## alpha-Al2O3 (R-3c), C on O's site next to F on O's site, in its lowest form at each charge
DFT (r2SCAN) results
remark: the pair may not be bound; the supercell may bias an open shell's anisotropy; not checked against measurements
slope of the formation energy with tensile biaxial strain in the (001) plane (charge +2, Fermi level at the valence band top): -78 meV/%
slope of the formation energy with tensile strain under uniaxial stress along [100] (charge +2, Fermi level at the valence band top, minimum over orientations): -41 meV/%
slope of the formation energy with tensile strain under uniaxial stress along [100] (charge +2, Fermi level at the valence band top, maximum over orientations): -4 meV/%

## β-Ga2O3, Hf-on-Ga substitution adjacent to a Li-on-Ga substitution, in its lowest form at each charge
DFT (r2SCAN) results
remark: the supercell may bias an open shell's anisotropy; not checked against measurements
slope of the formation energy with tensile biaxial strain in the (001) plane (charge +1, Fermi level at the valence band top): -176 meV/%
slope of the formation energy with tensile strain under uniaxial stress along [100] (charge +1, Fermi level at the valence band top): -58 meV/%

## HfO2 (Pca21), Y on Hf's site next to a vacancy of O, in its lowest form at each charge
DFT (r2SCAN) results
remark: the supercell may bias an open shell's anisotropy; not checked against measurements
slope of the formation energy with tensile biaxial strain in the (001) plane (charge 0): -57 meV/%
slope of the formation energy with tensile strain under uniaxial stress along [100] (charge 0): -17 meV/%

## alpha-quartz SiO2, Hf-on-Si substitution adjacent to a S-on-O substitution, in its lowest form at each charge
DD-r2SCAN results
remark: the supercell may bias an open shell's anisotropy; not checked against measurements
slope of the formation energy with tensile biaxial strain in the (001) plane (charge +1, Fermi level at the valence band top): -111 meV/%
slope of the formation energy with tensile strain under uniaxial stress along [100] (charge +1, Fermi level at the valence band top, minimum over orientations): -107 meV/%
slope of the formation energy with tensile strain under uniaxial stress along [100] (charge +1, Fermi level at the valence band top, maximum over orientations): 53 meV/%